Calculated properties

formula  symmetry  system  theory  result
InSiTe  No. 166  free carriers (electrons)  HSE06 with spin–orbit coupling  maximum PF/τ at room temperature with a Seebeck coefficient of at least 100 μV/K in magnitude 4.9 ×10¹⁰ W/(m K² s)
CaO6SnTi2  No. 38  absolute temperature 300 K  r2SCAN  median phonon mean free path for heat conduction 22 nm; κ-weighted median phonon speed 2.9 km s⁻¹; median relaxation time of heat-carrying phonons 7.8 ps
NaAg3O2  Ibam  at 300 K  r2SCAN  100 × F_cubic/F_harmonic at classical thermal displacements 24; percent 4-phonon contribution to τ⁻¹ of heat-carrying phonons 27; off-diagonal contribution to lattice thermal conductivity in percent 9
Cl6Cs2LiRu  No. 164  absolute temperature 300 K  r2SCAN+rVV10  lattice thermal conductivity κ_L of an individual 100 nm crystallite along the a axis 0.69 W/m·K; κ_L along b in a single 100 nm grain 0.69 W/m·K; single-grain lattice thermal conductivity κ_l (c axis, 100 nm grain) 1.1 W/m·K
chalcopyrite lithium gallium telluride  No. 122  free carriers (electrons)  HSE06 with spin–orbit coupling  maximum PF/τ at room temperature 16 ×10¹⁰ W/(m K² s); maximum PF/τ at 600 K 44 ×10¹⁰ W/(m K² s); maximum PF/τ at 900 K 63 ×10¹⁰ W/(m K² s)
beta-BiCsS2  No. 14  -  r2SCAN and r2SCAN+rVV10  static ε_r 15.8
La4N2STe2  No. 12  -  r2SCAN+rVV10 and r2SCAN  α_e 1.57; electron polaron binding energy E_p 57 meV; electron polaron effective mass 1.0 m_e; valence-band Fröhlich constant 1.48; hole-polaron binding energy E_b 52 meV; effective mass of the hole polaron 0.86 m_e
LiNiH3  Pm-3m  -  r2SCAN  superconducting T_c for a Coulomb pseudopotential of 0.10 0.00 K; superconducting T_c for a Coulomb pseudopotential of 0.16 0.00 K